ScPd$_{4}$Au$_{5}$ (P$\bar{1}$, no. 2) was studied in r2SCAN meta-GGA, where its ρλ along the worst axis equals 20.5 ×10⁻¹⁶ Ω m².
Pd3Cu5Au3 (Cm) was studied in r2SCAN meta-GGA, where its ρλ along the worst axis equals 14.9 ×10⁻¹⁶ Ω m².
Ba$_{5}$Ag$_{2}$Zn (I4/mcm, no. 140) was studied in r2SCAN meta-GGA, where its ρλ along the worst axis equals 54.5 ×10⁻¹⁶ Ω m² and its spin polarization of the current equals -11 %.
NbVNi$_{4}$ (C2/m, no. 12) was studied in r2SCAN meta-GGA, where its ρλ along the worst axis equals 20.4 ×10⁻¹⁶ Ω m².
Sc4Co2Ni (R-3m) was studied in r2SCAN meta-GGA, where its ρλ along the worst axis equals 16.5 ×10⁻¹⁶ Ω m².
LaMg2Rh2 (P4/mbm) was studied in r2SCAN meta-GGA, where its ρλ along the worst axis equals 25.2 ×10⁻¹⁶ Ω m².
Y8C3Se3S (R-3m) was studied in r2SCAN meta-GGA, where its ρλ along the worst axis equals 51.3 ×10⁻¹⁶ Ω m².
Tl$_{2}$FeHfO$_{6}$ (R3, no. 146) was studied in r2SCAN+U, where its ρλ along the worst axis equals 195 ×10⁻¹⁶ Ω m².
Within r2SCAN meta-GGA, Y$_{2}$MgZn$_{4}$Ga$_{3}$ (P$\bar{4}$m2, no. 115) is found to have a ρλ along the worst axis of 22.2 ×10⁻¹⁶ Ω m².
Within r2SCAN meta-GGA, CaY5In4 (P4/mmm) is found to have a ρλ along the worst axis of 65.9 ×10⁻¹⁶ Ω m².
Within r2SCAN meta-GGA, UCr$_{5}$P$_{3}$ (P2$_{1}$/m, no. 11) is found to have a ρλ along the worst axis of 120 ×10⁻¹⁶ Ω m².
La6Ru2IrAu (R3) was studied in r2SCAN meta-GGA, where its ρλ along the worst axis equals 41.9 ×10⁻¹⁶ Ω m².
Within r2SCAN meta-GGA, Ca$_{2}$Ni$_{4}$Ge$_{3}$Sb (P$\bar{4}$m2, no. 115) is found to have a ρλ along the worst axis of 48.3 ×10⁻¹⁶ Ω m².
FeNi (C2/m) was studied in r2SCAN meta-GGA, where its ρλ along the worst axis equals 14.4 ×10⁻¹⁶ Ω m² and its spin polarization of the current equals 50 %.
Within r2SCAN meta-GGA, UPdGa$_{5}$ (P4/mmm, no. 123) is found to have a ρλ along the worst axis of 30.6 ×10⁻¹⁶ Ω m².
Within r2SCAN meta-GGA, Ti$_{4}$AuIn (Cmmm, no. 65) is found to have a ρλ along the worst axis of 20.5 ×10⁻¹⁶ Ω m².
Within r2SCAN+rVV10, AgIn$_{12}$Bi$_{6}$ (R$\bar{3}$, no. 148) is found to have a ρλ along the worst axis of 22.1 ×10⁻¹⁶ Ω m².
Within r2SCAN meta-GGA, Hf2ZrNi2Pd2As4 (Pm) is found to have a ρλ along the worst axis of 235 ×10⁻¹⁶ Ω m².
Within r2SCAN meta-GGA, Ni$_{6}$GeTe$_{2}$ (I4mm, no. 107) is found to have a ρλ along the worst axis of 43.1 ×10⁻¹⁶ Ω m² and a spin polarization of the current of 18 %.
Au11Bi3 (Immm) was studied in r2SCAN meta-GGA, where its ρλ along the worst axis equals 27.6 ×10⁻¹⁶ Ω m².
CoAu$_{2}$Zn$_{8}$ (Immm, no. 71) was studied in r2SCAN meta-GGA, where its ρλ along the worst axis equals 28.6 ×10⁻¹⁶ Ω m².
MnNi$_{4}$Ga (C2/m, no. 12) was studied in r2SCAN meta-GGA, where its ρλ along the worst axis equals 24.3 ×10⁻¹⁶ Ω m².
Within r2SCAN meta-GGA, Ta$_{3}$Mo$_{4}$ (R$\bar{3}$m, no. 166) is found to have a ρλ along the worst axis of 11.6 ×10⁻¹⁶ Ω m².
Within r2SCAN meta-GGA, IrPtIn$_{2}$ (P4/mmm, no. 123) is found to have a ρλ along the worst axis of 16.3 ×10⁻¹⁶ Ω m².
Zr$_{4}$GaC$_{2}$S (P$\bar{6}$m2, no. 187) was studied in r2SCAN meta-GGA, where its ρλ along the worst axis equals 54.8 ×10⁻¹⁶ Ω m².
Sc7Pt2Se2 (Imm2) was studied in r2SCAN meta-GGA, where its ρλ along the worst axis equals 143 ×10⁻¹⁶ Ω m² and its spin polarization of the current equals 17 %.
Co$_{5}$Pt$_{7}$ (Cm, no. 8) was studied in r2SCAN meta-GGA, where its ρλ along the worst axis equals 16.0 ×10⁻¹⁶ Ω m² and its spin polarization of the current equals 53 %.
Within r2SCAN meta-GGA, Ag$_{3}$Au$_{7}$Sn$_{2}$ (P2/m, no. 10) is found to have a ρλ along the worst axis of 12.9 ×10⁻¹⁶ Ω m².
Within r2SCAN meta-GGA, HfPt$_{5}$Au$_{2}$ (I4/mmm, no. 139) is found to have a ρλ along the worst axis of 28.7 ×10⁻¹⁶ Ω m².
La$_{3}$Ni$_{3}$Ga (Cmcm, no. 63) was studied in r2SCAN meta-GGA, where its ρλ along the worst axis equals 24.1 ×10⁻¹⁶ Ω m².
TmZn$_{12}$ (I4/mmm, no. 139) was studied in r2SCAN meta-GGA, where its ρλ along the worst axis equals 19.9 ×10⁻¹⁶ Ω m².
LaNiPd$_{2}$Ga$_{4}$ (R$\bar{3}$m, no. 166) was studied in r2SCAN meta-GGA, where its ρλ along the worst axis equals 32.0 ×10⁻¹⁶ Ω m².